First-principles data

A sheet of WMoTe4 (Cmm2) (3 layers) was studied in r2SCAN+rVV10, where its CBM depth below vacuum equals 3.83 eV.

A (010) film of Ba3IrO6 (about 12 Å thick (on the ordered crystal's own axes), with S for the outermost O) was studied in HSE06 (remark: doubtful), where its CBM depth below vacuum equals 4.32 eV.

Within HSE12, tetragonal barium dioxide(100) surface (20.8-Å-thick slab) is found to have a CBM depth below vacuum of 1.16 eV.

SrHN(001) surface (Cmcm) (16.3-Å-thick slab) was studied in PBEsol, where its CBM depth below vacuum equals 1.40 eV.

Within HSE06, the (010) surface of BaPdCl4 (Pbcn) (18.6 Å film) is found to have a CBM depth below vacuum of 3.77 eV.

BaMg$_2$As$_2$(100) surface (I4/mmm) (12.9-Å-thick slab) was studied in PBEsol, where its CBM depth below vacuum equals 3.37 eV.

AgZnInTe$_3$(010) surface (Cm) (8.9-Å-thick slab) was studied in r2SCAN, where its CBM depth below vacuum equals 3.76 eV.

Within HSEsol, a sheet of Sn2PtSe6 (R-3) (2 layers) is found to have a CBM depth below vacuum of 4.66 eV.

KNaPdS$_2$(010) surface (Cmc2$_1$) (11.0-Å-thick slab) was studied in HISS, where its CBM depth below vacuum equals 2.83 eV.

Within LAK, CoPTe(010) surface (Pca2$_1$) (17.4-Å-thick slab) is found to have a CBM depth below vacuum of 4.37 eV.

ordered Cd$_{0.4}$Zn$_{0.6}$S$_{0.6}$Se$_{0.4}$(100) surface (Imm2) (6.0-Å-thick slab) was studied in WC, where its CBM depth below vacuum equals 3.63 eV.

Within PBEsol, AgCuIn$_2$Se$_4$(100) surface (I$\bar{4}$2m) (5.9-Å-thick slab) is found to have a CBM depth below vacuum of 4.89 eV.

Within rVV10, a freestanding sheet of germanium(II) iodide (P6$_3$mc) (2 ML) is found to have a CBM depth below vacuum of 4.02 eV.

dicadmium stannate(100) surface (C2/m) (10.0-Å-thick slab) was studied in r2SCAN+rVV10, where its CBM depth below vacuum equals 5.19 eV.

The (100) surface of LuCoH3 (Cmcm) (7.1 Å film) was studied in HSE06, where its CBM depth below vacuum equals 2.75 eV.

NaLiSeO$_4$(100) surface (I$\bar{4}$) (13.2-Å-thick slab) was studied in HSE06, where its CBM depth below vacuum equals 2.88 eV.

Within HSEsol, Tl$_2$HgBr$_4$(100) surface (C2/m) (11.8-Å-thick slab) is found to have a CBM depth below vacuum of 3.67 eV.

PbSn$_5$Se$_6$(010) surface (C2/m) (12.7-Å-thick slab) was studied in r2SCAN, where its CBM depth below vacuum equals 3.88 eV.

A freestanding sheet of palladium phosphide sulfide (Pbcn) (1 layer thick) was studied in SCAN+rVV10, where its CBM depth below vacuum equals 4.47 eV.

Ca$_4$PbTe$_5$(100) surface (I4/mmm) (6.7-Å-thick slab) was studied in HSE06, where its CBM depth below vacuum equals 4.02 eV.

the (100) tetragonal Tl2HgSnTe4 surface (I-42m, No. 121) (16.8 Å thick film) was studied in mBEEF, where its CBM depth below vacuum equals 4.75 eV.

The (010) surface of CdGa4Bi4S (R3m) (8.9 Å film) was studied in PBEsol, where its CBM depth below vacuum equals 3.86 eV.

Ba$_3$Mg$_2$As$_4$(010) surface (C2/m) (6.8-Å-thick slab) was studied in HSEsol, where its CBM depth below vacuum equals 3.02 eV.

A freestanding sheet of ordered W$_{0.5}$Mo$_{0.5}$S$_{0.5}$Se$_{1.5}$ was studied in PBEsol (remark: doubtful), where its CBM depth below vacuum equals 3.88 eV.